film of ScAg4 on Si(001) / r2SCAN with HSE06 band edges (remark: this method failed its lab check) / electron injection barrier: 0.05 eV / hole injection barrier: 1.07 eV
film of ZrNi2Si2 on 4H-SiC(0001) / r2SCAN with HSE06 band edges (remark: this method failed its lab check) / electron injection barrier: 1.96 eV / hole injection barrier: 1.17 eV
Ta(110)/TiO2(101) (rutile type) / r2SCAN+rVV10 with HSE06 band edges / electron injection barrier: 0.42 eV
tetragonal ZnCN2(100)/monoclinic MnPS3(001) interface / r2SCAN+rVV10 with HSE06 band edges / barrier height for holes going from ZnCN2 to MnPS3: 1.24 eV / barrier height for electrons going from MnPS3 to ZnCN2: 3.17 eV